Calculated properties

ruthenium monosilicide (P2_13), lattice parameters set to CoSi values; PBE; mean distance to the nearest neighbour 2.294 Å; mean distance from the Ru site to its 13 nearest neighbours 2.534 Å
cobalt copper antimonide CoCuSb6 (Pmn2_1), +4.5% axial strain along [010] at fixed cross-section; PBE+D3(BJ); mean distance to the nearest neighbour 2.655 Å; shortest distance from Co to its first shell of neighbours 2.607 Å; longest distance from Co to its first shell of neighbours 2.730 Å
scandium gallium aluminum nitride ScGaAl2N4 (Pm), under biaxial strain of +1.6% in the (001) plane, other dimensions fixed; PBE; mean distance to the nearest neighbour 1.949 Å; shortest distance from Sc to its first shell of neighbours 2.049 Å; longest distance from Sc to its first shell of neighbours 2.170 Å
B20 manganese silicide (P2_13), under biaxial strain of +1% in the (001) plane, other dimensions fixed; PBE; mean distance to the nearest neighbour 2.299 Å; shortest distance from Mn to its first shell of neighbours 2.299 Å; longest distance from Mn to its first shell of neighbours 2.802 Å
gold indium antimonide AuIn8Sb (C222), lattice parameters set to AuSn8Sb values; r²SCAN; mean distance to the nearest neighbour 2.920 Å; mean distance from the In site to its 6 nearest neighbours 3.130 Å
Sn2GeSi (P3m1), +3% axial strain along [0001] at fixed cross-section; PBE; mean distance to the nearest neighbour 2.647 Å; shortest distance from Ge to its first shell of neighbours 2.583 Å; longest distance from Ge to its first shell of neighbours 2.750 Å
strontium zirconium oxide (Cm), lattice parameters set to CaZrO3 values; PBE; mean distance to the nearest neighbour 2.099 Å; mean distance from the Sr site to its 7 nearest neighbours 2.510 Å
cubic indium(III) phosphide (F-43m), +2.4% axial strain along [001] at fixed cross-section; PBEsol; mean distance to the nearest neighbour 2.567 Å; shortest distance from P to its first shell of neighbours 2.567 Å; longest distance from P to its first shell of neighbours 2.567 Å
TiNbCN (Cm), +1.5% biaxial strain in the (001) plane, other dimensions held; r²SCAN; mean distance to the nearest neighbour 2.173 Å; shortest distance from Ti to its first shell of neighbours 2.129 Å; longest distance from Ti to its first shell of neighbours 2.244 Å
hafnium nitride iodide, nanosheet, in-plane strain: +1%, biaxial; PBEsol; mean distance to the nearest neighbour 2.432 Å; height between the outermost atoms 6.848 Å; shortest distance from I to its first shell of neighbours 3.048 Å; longest distance from I to its first shell of neighbours 3.708 Å
Cd2Sn2STe3 (Pmmm), lattice parameters set to Ge2Sn2STe3 values; PBEsol; mean distance to the nearest neighbour 2.911 Å; mean distance from the Cd site to its 6 nearest neighbours 2.983 Å
In3SbS3 (R3c), lattice parameters set to Ag3SbS3 values; PBEsol; mean distance to the nearest neighbour 2.589 Å; mean distance from the In site to its 3 nearest neighbours 2.578 Å
silver lanthanum oxide AgLaO2 (I4_1/amd), lattice parameters set to AgNdO2 values; PBE; mean distance to the nearest neighbour 2.390 Å; mean distance from the La site to its 6 nearest neighbours 2.402 Å
Ti4Se5Te3 (Pm), lattice parameters set to Mo4Se5Te3 values; r²SCAN+D3(BJ); mean distance to the nearest neighbour 2.558 Å; mean distance from the Ti site to its 6 nearest neighbours 2.608 Å
Sn2Ge2SSe3 (Pm), +2.25% shear strain between [001] and [100]; r²SCAN+rVV10; mean distance to the nearest neighbour 2.581 Å; shortest distance from Se to its first shell of neighbours 2.525 Å; longest distance from Se to its first shell of neighbours 2.799 Å
IrMoO5 (Amm2), +3% biaxial strain in the (001) plane, other dimensions held; PBE; mean distance to the nearest neighbour 1.934 Å; shortest distance from O to its first shell of neighbours 1.787 Å; longest distance from O to its first shell of neighbours 2.074 Å
hafnium zirconium titanium nitride Hf3Zr2TiN6 (Cm), +1% axial strain along [100] at fixed cross-section; PBE; mean distance to the nearest neighbour 2.232 Å; shortest distance from Ti to its first shell of neighbours 2.201 Å; longest distance from Ti to its first shell of neighbours 2.324 Å
rock-salt tantalum monocarbide, +2% axial strain along [111] at fixed cross-section; PBE; mean distance to the nearest neighbour 2.254 Å; shortest distance from Ta to its first shell of neighbours 2.254 Å; longest distance from Ta to its first shell of neighbours 2.254 Å
cubic strontium titanium oxide, +1.6% axial strain along [111] at fixed cross-section; PBEsol; mean distance to the nearest neighbour 2.118 Å; shortest distance from O to its first shell of neighbours 1.958 Å; longest distance from O to its first shell of neighbours 1.958 Å
Ti3Cr2N5 (C2/m), +1.6% biaxial strain in the (010) plane, other dimensions held; PBEsol; mean distance to the nearest neighbour 2.073 Å; shortest distance from Ti to its first shell of neighbours 2.064 Å; longest distance from Ti to its first shell of neighbours 2.175 Å
HfSn2GeO8 (Pm), lattice parameters set to HfTi2GeO8 values; PBEsol; mean distance to the nearest neighbour 1.901 Å; mean distance from the Sn site to its 5 nearest neighbours 2.011 Å
LaKO2 (P63/mmc), on the lattice of SmKO2; PBEsol; mean distance to the nearest neighbour 2.365 Å; mean distance from the La site to its 6 nearest neighbours 2.376 Å
intermetallic EuYRu4Al6 (P6/mmm), sheared by +1.5% between the [1-100] and [0001] axes; PBEsol; mean distance to the nearest neighbour 2.627 Å; shortest distance from Eu to its first shell of neighbours 3.131 Å; longest distance from Eu to its first shell of neighbours 3.393 Å
ScSi2NbO8 (I-4m2), on the lattice of LuSi2NbO8; PBE; mean distance to the nearest neighbour 1.736 Å; mean distance from the Sc site to its 8 nearest neighbours 2.248 Å
lutetium monosulfide (Fm-3m), lattice parameters set to YS values; PBE; mean distance to the nearest neighbour 2.760 Å; mean distance from the Lu site to its 6 nearest neighbours 2.760 Å
Ag5PS4I2 (Amm2), +2% biaxial strain in the (001) plane, other dimensions held; PBEsol; mean distance to the nearest neighbour 2.387 Å; shortest distance from I to its first shell of neighbours 2.846 Å; longest distance from I to its first shell of neighbours 3.164 Å
lutetium orthotantalate (P2/c), +1.5% axial strain along [100] at fixed cross-section; PBE (remark: doubtful: this method may have relaxed the cell to another structure than the given one); mean distance to the nearest neighbour 1.991 Å; shortest distance from O to its first shell of neighbours 1.908 Å; longest distance from O to its first shell of neighbours 2.203 Å
Ga4Al2P3As3 (P3m1), on the lattice of In4Al2P3As3; PBE; mean distance to the nearest neighbour 2.542 Å; mean distance from the Ga site to its 4 nearest neighbours 2.567 Å
SnPt3Se8 (C2/m), +2% biaxial strain in the (100) plane, other dimensions held; PBE+D3(BJ); mean distance to the nearest neighbour 2.567 Å; shortest distance from Se to its first shell of neighbours 2.546 Å; longest distance from Se to its first shell of neighbours 2.744 Å
nickel monosilicide (Pmmn), under biaxial strain of +3.6% in the (010) plane, other dimensions fixed; PBEsol; mean distance to the nearest neighbour 2.401 Å; shortest distance from Ni to its first shell of neighbours 2.401 Å; longest distance from Ni to its first shell of neighbours 2.430 Å
MnBr2, sheet, +1% biaxial strain in its plane; PBE; mean distance to the nearest neighbour 2.713 Å; height between the outermost atoms 2.984 Å; shortest distance from Br to its first shell of neighbours 2.713 Å; longest distance from Br to its first shell of neighbours 2.713 Å
Cd3HgS3Se (Pm), +3% axial strain along [001] at fixed cross-section; PBEsol; mean distance to the nearest neighbour 2.569 Å; shortest distance from Hg to its first shell of neighbours 2.559 Å; longest distance from Hg to its first shell of neighbours 2.655 Å